{"compound": "otherwise H-covered 2×1 surface of 3C-SiC(001)", "system": "reaction SiHCl3(g) → SiCl3* + H* (dissociative adsorption) at the two atoms of one dimer (bare Si and bare Si), cell cross-section 1.52 nm² parallel to the surface", "method": "transition-state theory on r²SCAN+rVV10", "remark": "this method missed its lab check on barriers", "log10 of the gas-surface reaction rate in s⁻¹ per free site at a reactant gas pressure of 1 Torr and 1100 °C": 1.7, "log10 of the gas-surface reaction rate in s⁻¹ per free site at a reactant gas pressure of 1 Torr and 1350 °C": 1.8, "log10 of the gas-surface reaction rate in s⁻¹ per free site at a reactant gas pressure of 1 Torr and 1600 °C": 1.9, "log10 of the rate constant in s⁻¹ from the adsorbed state at 1100 °C": 11.1, "log10 of the rate constant in s⁻¹ from the adsorbed state at 1350 °C": 11.3, "log10 of the rate constant in s⁻¹ from the adsorbed state at 1600 °C": 11.4}
{"compound": "a-SiO2 with 4.1 F/nm²", "system": "ligand transfer F* + HCOOH → HCOO* + HF, which hands HCOO to a top Si atom (originally bonded to 3 O and 1 F), simulation cell with a 1.45 nm² cross-section parallel to the surface", "method": "transition-state theory on rev-vdW-DF2//r²SCAN+rVV10", "remark": "r2SCAN+rVV10 missed its lab check on barriers; one patch of a glass that a learned potential made; the products lie above the transition state; the surface is metastable, as it has a lower form", "log10 of the rate of passing over the activation barrier in s⁻¹ per available site, gas reactant at 1 Torr, 150 °C": -5.7, "log10 of the rate of passing over the activation barrier in s⁻¹ per available site, gas reactant at 1 Torr, 250 °C": -4.5, "log10 of the rate of passing over the activation barrier in s⁻¹ per available site, gas reactant at 1 Torr, 350 °C": -3.6, "log10 of the rate constant (s⁻¹) from the adsorbed state at 150 °C": 0.3, "log10 of the rate constant (s⁻¹) from the adsorbed state at 250 °C": 2.3, "log10 of the rate constant (s⁻¹) from the adsorbed state at 350 °C": 3.8}
{"compound": "β-Si3N4(0001) with 6.0 NH2 and 6.0 NH per nm²", "system": "reaction Fe(CO)5 → Fe(CO)4* + CO (neutral ligand's displacement), 1.50 nm² cell", "method": "transition-state theory on r²SCAN+rVV10", "remark": "not checked against measurements", "log10 of the gas-surface reaction rate in s⁻¹ per free site at a reactant gas pressure of 1 Torr and 100 °C": -14.4, "log10 of the gas-surface reaction rate in s⁻¹ per free site at a reactant gas pressure of 1 Torr and 200 °C": -11.1, "log10 of the gas-surface reaction rate in s⁻¹ per free site at a reactant gas pressure of 1 Torr and 300 °C": -8.9, "log10 of the gas-surface reaction rate in s⁻¹ per free site at a reactant gas pressure of 1 Torr and 400 °C": -7.3, "log10 of the rate constant in s⁻¹ from the adsorbed state at 100 °C": -7.7, "log10 of the rate constant in s⁻¹ from the adsorbed state at 200 °C": -3.3}
{"compound": "clean Ge(001)-(2×1)", "system": "reaction GeH3SiH3(g) → GeH3* + SiH3* (dissociative adsorption; the two halves go to facing atoms of two dimer rows) at whichever two nearby dimer atoms give the lowest path (bare Ge and bare Ge), cell cross-section 2.56 nm² parallel to the surface", "method": "transition-state theory on HSE06-D3(BJ)//r²SCAN+rVV10", "remark": "r2SCAN+rVV10 missed its lab check on barriers", "log10 of the gas-surface reaction rate in s⁻¹ per free site at a reactant gas pressure of 1 Torr and 300 °C": 2.6, "log10 of the gas-surface reaction rate in s⁻¹ per free site at a reactant gas pressure of 1 Torr and 400 °C": 2.5, "log10 of the gas-surface reaction rate in s⁻¹ per free site at a reactant gas pressure of 1 Torr and 500 °C": 2.3, "log10 of the rate constant in s⁻¹ from the adsorbed state at 300 °C": 7.4, "log10 of the rate constant in s⁻¹ from the adsorbed state at 400 °C": 8.1, "log10 of the rate constant in s⁻¹ from the adsorbed state at 500 °C": 8.7}
{"compound": "LaF3 (0001)", "system": "ligand transfer F* + Ga(CH3)3 → CH3* + GaF(CH3)2, which hands CH3 to a top La atom (originally bonded to 9 F), simulation cell with a 1.33 nm² cross-section parallel to the surface", "method": "transition-state theory on r²SCAN+rVV10", "remark": "this method missed its lab check on barriers; a higher saddle may lie on the way; a lower path may exist; the products lie above the transition state", "log10 of the rate of passing over the activation barrier in s⁻¹ per available site, gas reactant at 1 Torr, 150 °C": -9.6, "log10 of the rate of passing over the activation barrier in s⁻¹ per available site, gas reactant at 1 Torr, 250 °C": -8.0, "log10 of the rate of passing over the activation barrier in s⁻¹ per available site, gas reactant at 1 Torr, 350 °C": -6.8, "log10 of the rate constant (s⁻¹) from the adsorbed state at 150 °C": -8.7, "log10 of the rate constant (s⁻¹) from the adsorbed state at 250 °C": -4.7, "log10 of the rate constant (s⁻¹) from the adsorbed state at 350 °C": -2.1}
{"compound": "clean Ge(001)-(2×1)", "system": "reaction H2O(g) → OH* + H* (dissociative adsorption; OH goes to the Ge atom and H to the Sn atom) at the two atoms of one dimer (bare Ge and bare Sn), cell cross-section 2.56 nm² parallel to the surface", "method": "transition-state theory on RPBE//r²SCAN+rVV10", "remark": "r2SCAN+rVV10 missed its lab check on barriers", "log10 of the gas-surface reaction rate in s⁻¹ per free site at a reactant gas pressure of 1 Torr and 300 °C": -6.7, "log10 of the gas-surface reaction rate in s⁻¹ per free site at a reactant gas pressure of 1 Torr and 400 °C": -5.3, "log10 of the gas-surface reaction rate in s⁻¹ per free site at a reactant gas pressure of 1 Torr and 500 °C": -4.3}
{"compound": "clean anatase TiO2 (101) surface", "system": "reaction NH3 → NH2* + H* (dissociative adsorption), calculated in a cell of 1.16 square nanometers", "method": "transition-state theory on r²SCAN+rVV10", "remark": "this method missed its lab check on barriers", "log10 of the pseudo-first-order rate constant (s⁻¹) for reaction of a free site with the gas at 1 Torr and 400 °C": 2.5, "log10 of the rate constant (s⁻¹) for reaction from the adsorbed state at 100 °C": -3.7, "log10 of the rate constant (s⁻¹) for reaction from the adsorbed state at 200 °C": -0.4, "log10 of the rate constant (s⁻¹) for reaction from the adsorbed state at 300 °C": 1.8, "log10 of the rate constant (s⁻¹) for reaction from the adsorbed state at 400 °C": 3.3}
{"compound": "H-covered Si(111)", "system": "reaction GeH3(g) + H* → GeH4(g) (abstraction by a radical) at a surface Si atom, 1.15 nm² cell", "method": "transition-state theory on r²SCAN+rVV10", "remark": "this method missed its lab check on barriers; a barrierless path may exist", "log10 of the gas-surface reaction rate in s⁻¹ per free site at a reactant gas pressure of 1 Torr and 400 °C": 4.4, "log10 of the gas-surface reaction rate in s⁻¹ per free site at a reactant gas pressure of 1 Torr and 600 °C": 4.3, "log10 of the gas-surface reaction rate in s⁻¹ per free site at a reactant gas pressure of 1 Torr and 800 °C": 4.4, "log10 of the gas-surface reaction rate in s⁻¹ per free site at a reactant gas pressure of 1 Torr and 1000 °C": 4.4}
{"compound": "adsorbate-free bixbyite In2O3(111)", "system": "etch step CH2F2(g) → CH2F (on 1 O) + F (on 2 In) (CH2F2 breaking its C-F bond), computational cell spanning 1.78 nm² in the surface plane", "method": "transition-state theory on r²SCAN+rVV10", "remark": "not checked against measurements", "log₁₀[r(1 Torr, 250 °C)/s⁻¹] for reaction from the gas phase (r per free site)": -7.6, "log₁₀[r(1 Torr, 600 °C)/s⁻¹] for reaction from the gas phase (r per free site)": -3.4, "log10 of the rate constant in s⁻¹ for reaction from the adsorbed state at 25 °C": -15.8, "log10 of the rate constant in s⁻¹ for reaction from the adsorbed state at 250 °C": -3.5, "log10 of the rate constant in s⁻¹ for reaction from the adsorbed state at 600 °C": 3.1}
{"compound": "otherwise H-covered Si(110)", "system": "reaction C2H2(g) → C2H2* (addition to dangling bonds; one C atom bonds to each site) at two top atoms that face each other across a trough (bare Ge and bare Ge), 1.25 nm² cell", "method": "transition-state theory on HSE06-D3(BJ)//r²SCAN+rVV10", "remark": "r2SCAN+rVV10 missed its lab check on barriers; a lower path may exist", "log10 of the gas-surface reaction rate in s⁻¹ per free site at a reactant gas pressure of 1 Torr and 400 °C": 4.6, "log10 of the gas-surface reaction rate in s⁻¹ per free site at a reactant gas pressure of 1 Torr and 600 °C": 4.5, "log10 of the gas-surface reaction rate in s⁻¹ per free site at a reactant gas pressure of 1 Torr and 800 °C": 4.6, "log10 of the gas-surface reaction rate in s⁻¹ per free site at a reactant gas pressure of 1 Torr and 1000 °C": 4.6, "log10 of the rate constant in s⁻¹ from the adsorbed state at 400 °C": 11.2}
{"compound": "clean InAs(110) surface", "system": "reaction H2S(g) → SH* + H* (dissociative adsorption; SH goes to the In atom and H to the As atom) at two bonded surface atoms (bare In and bare As), cell cross-section 1.57 nm² parallel to the surface", "method": "transition-state theory on ωB97M-V//r²SCAN+rVV10", "remark": "r2SCAN+rVV10 missed its lab check on barriers", "log10 of the gas-surface reaction rate in s⁻¹ per free site at a reactant gas pressure of 1 Torr and 400 °C": -1.0, "log10 of the gas-surface reaction rate in s⁻¹ per free site at a reactant gas pressure of 1 Torr and 550 °C": -0.3, "log10 of the gas-surface reaction rate in s⁻¹ per free site at a reactant gas pressure of 1 Torr and 700 °C": 0.2, "log10 of the rate constant in s⁻¹ from the adsorbed state at 400 °C": 4.4, "log10 of the rate constant in s⁻¹ from the adsorbed state at 550 °C": 6.0, "log10 of the rate constant in s⁻¹ from the adsorbed state at 700 °C": 7.0}
{"compound": "hydroxylated m-ZrO2(-111) with 4.5 bridging OH per nm²", "system": "reaction O-Zr(OMe)3* + H2O → O-Zr(OH)(OMe)2* + MeOH (co-reactant's ligand exchange; following O-H* + Zr(OMe)4 → O-Zr(OMe)3* + MeOH; the grafted Zr is bonded to two O of the surface), calculated in a cell of 1.33 square nanometers", "method": "transition-state theory on r²SCAN+rVV10", "remark": "this method missed its lab check on barriers; a higher saddle may lie on the way; the barrier may be largely the molecule's release from another site; the products lie above the transition state", "log10 of the pseudo-first-order rate constant (s⁻¹) for reaction of a free site with the gas at 1 Torr and 300 °C": 4.4, "log10 of the pseudo-first-order rate constant (s⁻¹) for reaction of a free site with the gas at 1 Torr and 400 °C": 4.1, "log10 of the rate constant (s⁻¹) for reaction from the adsorbed state at 100 °C": 2.1, "log10 of the rate constant (s⁻¹) for reaction from the adsorbed state at 200 °C": 4.3, "log10 of the rate constant (s⁻¹) for reaction from the adsorbed state at 300 °C": 5.7, "log10 of the rate constant (s⁻¹) for reaction from the adsorbed state at 400 °C": 6.7}
{"compound": "AlN (10-10) surface, NH2:Al = 1:1 and H:N = 1:1 in the top layer, NH2 on Al and H on N", "system": "reaction N-AlMe2* + NH2 → N-AlMe(NH2)* + Me (ligand's substitution by a radical; following N-H* + AlMe3 → N-AlMe2* + CH4; the grafted Al is bonded to one N and one NH2 of the surface), cell cross-section 0.93 nm² parallel to the surface", "method": "transition-state theory on RPBE//r²SCAN+rVV10", "remark": "not checked against measurements", "log10 of the gas-surface reaction rate in s⁻¹ per free site at a reactant gas pressure of 1 Torr and 100 °C": -11.8, "log10 of the gas-surface reaction rate in s⁻¹ per free site at a reactant gas pressure of 1 Torr and 200 °C": -8.8, "log10 of the gas-surface reaction rate in s⁻¹ per free site at a reactant gas pressure of 1 Torr and 300 °C": -6.8, "log10 of the gas-surface reaction rate in s⁻¹ per free site at a reactant gas pressure of 1 Torr and 400 °C": -5.3}
{"compound": "(100) crystal plane of beta-phase ZrF4, as a surface", "system": "ligand transfer F* + SOCl2 → Cl* + SOFCl, which hands Cl to a top Zr atom (originally bonded to 6 F), simulation cell with a 1.54 nm² cross-section parallel to the surface", "method": "transition-state theory on r²SCAN+rVV10", "remark": "this method missed its lab check on barriers; a higher saddle may lie on the way; a lower path may exist", "log10 of the rate of passing over the activation barrier in s⁻¹ per available site, gas reactant at 1 Torr, 150 °C": -2.1, "log10 of the rate of passing over the activation barrier in s⁻¹ per available site, gas reactant at 1 Torr, 250 °C": -1.7, "log10 of the rate of passing over the activation barrier in s⁻¹ per available site, gas reactant at 1 Torr, 350 °C": -1.3, "log10 of the rate constant (s⁻¹) from the adsorbed state at 150 °C": -1.4, "log10 of the rate constant (s⁻¹) from the adsorbed state at 250 °C": 1.4, "log10 of the rate constant (s⁻¹) from the adsorbed state at 350 °C": 3.2}
{"compound": "hydroxylated α-Al2O3(0001), with 15.3 bridging OH per nm²", "system": "reaction (O)2Al(OiPr)* + H2O → (O)2Al(OH)* + iPrOH (co-reactant's ligand exchange; following O-H* + AlMe2(OiPr) → O-AlMe(OiPr)* + CH4 and then O-H* + O-AlMe(OiPr)* → (O)2Al(OiPr)* + CH4; the grafted Al is bonded to two O and one OH of the surface), 1.37 nm² cell", "method": "transition-state theory on r²SCAN+rVV10", "remark": "this method missed its lab check on barriers; the products lie above the transition state", "log10 of the gas-surface reaction rate in s⁻¹ per free site at a reactant gas pressure of 1 Torr and 100 °C": 1.6, "log10 of the gas-surface reaction rate in s⁻¹ per free site at a reactant gas pressure of 1 Torr and 200 °C": 1.6, "log10 of the gas-surface reaction rate in s⁻¹ per free site at a reactant gas pressure of 1 Torr and 300 °C": 1.7, "log10 of the gas-surface reaction rate in s⁻¹ per free site at a reactant gas pressure of 1 Torr and 400 °C": 1.7, "log10 of the rate constant in s⁻¹ from the adsorbed state at 100 °C": 2.9, "log10 of the rate constant in s⁻¹ from the adsorbed state at 200 °C": 4.9}